Simulation summary

Sn₂Si₃Ge (P2₁) | PBEsol (remark: doubtful: the cell and its end members may not have kept one structure) | energy relative to the composition-weighted average of SiGe and SnSi in their P21 forms 0.954 meV per atom